Calculated properties

| compound | space group | case | method | result | observed |
|---|---|---|---|---|---|
| tetragonal AsCsN2Zn4 | P4/mmm | - | PET-MAD-S 1.6 (machine-learned potential) | heat of formation -0.1 eV per atom | - |
| monoclinic Br4Cs2O2Pu | C2/m | - | DFT-PBEsol | largest on-site spin moment 2.351 μB | - |
| Na3MoO4 | I-42m | - | DFT-PBEsol | average volume per atom 15 Å³ per atom | - |
| rhombohedral CGe5Si8 | R3m | biaxially strained by -3% in the (0001) plane | DFT (LDA) | calculated VBM–CBM gap 0.0 eV | - |
| tetragonal Co5Ni2PdPt2 | P4/mmm | - | MACE-MPA-0 (machine-learned potential) | heat of formation 0.0 eV per atom | - |
| orthorhombic Al3As3In4Sb4 | Imm2 | - | PET-OMat-S (machine-learned potential) | average volume per atom 31 Å³ per atom | - |
| cubic La2O7Sn2 | Fd-3m | ε_[001] = -2%, uniaxial | PBE0 | calculated VBM–CBM gap 5.1 eV | unstrained La2O7Sn2 (pyrochlore, Fd-3m): band gap = 4.3 eV |
| orthorhombic GeLi2Se4Zn | Pmn21 | - | DFT-r2SCAN | m_h* (harmonic average over directions) 0.632 mₑ | - |